| compound | functional | remark | result |
|---|---|---|---|
| substrate-free 1L 2H-MoS2 with one S adatom | dielectric-dependent range-separated hybrid r2SCAN | a charge is only barely stable | most stable charge with Fermi level in mid gap 0.00 e; highest stable charge 1 e; lowest stable charge 0.00 e |
| Se-site Cl in free-standing 2H-WSe2 single layer | dielectric-dependent range-separated hybrid r2SCAN | - | most stable charge with Fermi level in mid gap 1 e; highest stable charge 1 e; lowest stable charge -1 e |
| B_N defect in a freestanding h-BN monolayer | r2SCAN+rVV10 | - | most stable charge with Fermi level in mid gap 0.00 e |
| W-site Sc in free-standing 2H-WS2 single layer | dielectric-dependent range-separated hybrid r2SCAN | a further charge may be stable | most stable charge with Fermi level in mid gap -1 e; highest stable charge 1 e; lowest stable charge -2 e |